formula & space group & system & method & remark & result \\
\hline
Sc3Se & P1 & - & DFT-r2SCAN & - & N(E) within ~0.4 eV of E$_F$ 1.092 states/eV per atom \\
Cr1 Nb2 & I4/mmm & neutral boron at an interstitial site, periodic cell with 27 atoms & DFT-PBEsol & - & N(E) within ~0.4 eV of E$_F$ 0.928 states/eV per atom \\
Fe3 Si1 Zr2 & P6$_3$/mmc & - & GAM & - & N(E) within ~0.4 eV of E$_F$ 0.626 states/eV per atom; spin polarization near the Fermi level -0.98 %; largest on-site spin moment 1.968 μB \\
Ga1 Mg1 Pt2 & I4/mmm & - & r²SCAN+D3(BJ) & - & N(E) within ~0.4 eV of E$_F$ 0.233 states/eV per atom \\
Ge1 Ni1 Ti1 & P31m & neutral germanium vacancy (next to 6 Ni and 3 Ti), periodic cell with 27 atoms & AM05 & - & N(E) within ~0.4 eV of E$_F$ 0.776 states/eV per atom \\
Al8 Ge1 & I4/mmm & neutral antisite germanium on the aluminum sublattice (next to 11 Al and 1 Ge), periodic cell with 27 atoms & DFT-r2SCAN & doubtful & N(E) within ~0.4 eV of E$_F$ 0.405 states/eV per atom \\
Nb1 S5 Se5 W4 & Cm & - & TM & - & N(E) within ~0.4 eV of E$_F$ 0.253 states/eV per atom \\
Ca2 Mg1 Pd3 Sb4 & P-4m2 & cadmium dopant on a calcium site, on 1 of 8 sublattice sites & DFT-r2SCAN & - & N(E) within ~0.4 eV of E$_F$ 0.348 states/eV per atom \\
Au2 In1 Sr1 & R-3m & cadmium dopant on an indium site, on 1 of 8 sublattice sites & WC & - & N(E) within ~0.4 eV of E$_F$ 0.451 states/eV per atom \\
Al1 Mn6 Sn5 Zr1 & P-6m2 & - & BEEF-vdW & - & N(E) within ~0.4 eV of E$_F$ 0.750 states/eV per atom; spin polarization near the Fermi level -17.52 %; largest on-site spin moment 2.595 μB \\
TaTi4C5 & I4/m & Si substituting for C (next to 2 Ta and 4 Ti), 1 in 15 & DFT-PBEsol & - & N(E) within ~0.4 eV of E$_F$ 0.245 states/eV per atom \\
C2 Si7 Sn1 & Cm & neutral silicon vacancy (site 7 of 7), periodic cell with 30 atoms & DFT-PBEsol & - & N(E) within ~0.4 eV of E$_F$ 0.154 states/eV per atom \\